Calculated properties

crystal, space group, system, theory, remark, result
orthorhombic InB3N3As, No. 25, -, r²SCAN+D3(BJ), doubtful, mean electron effective mass 0.60 electron masses
ZrTi4Nb3N8, R3m, +2% uniaxial strain along [0001], r²SCAN, -, "density of states within about 0.4 eV of the Fermi level 0.407 states/eV per atom; energy relative to the unstrained cell 4.413 meV/atom; uniaxial stress, positive in tension 6.645 GPa"
trigonal SnNbS4, No. 164, -, r²SCAN+D3(BJ), -, density of states within about 0.2 eV of the Fermi level 0.372 states/eV per atom
WTaS4, -, nanosheet, optB88-vdW, without LO-TO splitting, highest zone-center phonon frequency 394 cm⁻¹
monoclinic AlSc2YN4, No. 5, -1.5% biaxial strain in the (100) plane, GGA-PBEsol, -, "energy relative to the unstrained cell 7.881 meV/atom; mean in-plane stress, positive in tension -7.395 GPa"
ScTaO4, I-4m2, -1.5% uniaxial strain along [100], GGA-PBEsol, -, mean electron effective mass 0.48 electron masses
orthorhombic Ti2WHfO8, No. 65, -1% uniaxial strain along [100], HSEsol, -, calculated band gap 0.0 eV
InGa4AlN6, Cm, +1% uniaxial strain along [100], LDA, -, volume 12 Å³ per atom